DFT results

Q: What does r2SCAN with HSE06 band edges give for Ge replacing B (Ge_B) in cubic BAs (remark: further charges may be stable)?
A: The trap level E_t − E_v (+/0) is 1.79 eV and the donor ionization energy (+/0) is 0.04 eV.

Task: estimate the HSE06 result for Se on the Sb site (Se_Sb) in YSbSe3 [P2_1/m] (remark: further charges may be stable).
Answer: trap level E_t − E_v (+/−) 0.38 eV, trap depth E_c − E_t (+/−) 0.95 eV, trap level E_t − E_v (−/3−) 0.56 eV and trap depth E_c − E_t (−/3−) 0.78 eV

Task: estimate the r2SCAN result for Nb on Zr's site next to Si on Zr's site in monoclinic ZrO2 [P21/c].
Answer: trap level E_t − E_v (2+/+) -0.01 eV, trap level E_t − E_v (+/0) 3.47 eV and acceptor ionization energy (0/−) 3.74 eV

Q: What does r2SCAN give for substitutional O next to substitutional S (O_C–S_C) in C [Fd-3m] (remark: O_C–S_C(-1) has rearranged away from the named sites; O_C–S_C(-2) has rearranged away from the named sites)?
A: The trap level E_t − E_v (−/2−) is 4.54 eV.

Task: estimate the r2SCAN with HSE06 band edges result for N replacing O (N_O) in La3InO6 [Cmc2_1] (site 4a at 0 0.47 0.73) (remark: further charges may be stable).
Answer: trap level E_t − E_v (3+/2+) 1.12 eV, trap depth E_c − E_t (3+/2+) 3.16 eV, trap level E_t − E_v (2+/+) 1.55 eV, trap depth E_c − E_t (2+/+) 2.73 eV, trap level E_t − E_v (+/0) 1.78 eV and donor ionization energy (+/0) 2.50 eV

Task: estimate the DD-RSH-CAM result for a H interstitial defect (H_i) in sodalite-type Ca4Al6O13 (remark: further charges may be stable).
Answer: trap level E_t − E_v (+/−) 6.11 eV and trap depth E_c − E_t (+/−) 1.88 eV

Q: What does r2SCAN with HSE06 band edges give for a Zn interstitial (Zn_i) in AgZnPO4 [P2_1] (remark: further charges may be stable)?
A: The trap level E_t − E_v (2+/0) is 2.51 eV and the trap depth E_c − E_t (2+/0) is 1.39 eV.

Task: estimate the r2SCAN+rVV10 with HSE06 band edges result for a H interstitial defect (H_i) in La3Cu3Bi4 [I-43d] (remark: further charges may be stable).
Answer: trap level E_t − E_v (+/−) 0.49 eV and trap depth E_c − E_t (+/−) 0.05 eV